MgPb4SSe4 (space group I4/m), +0.5% biaxial strain in the (001) plane; r2SCAN meta-GGA; electron effective mass: 0.22 electron masses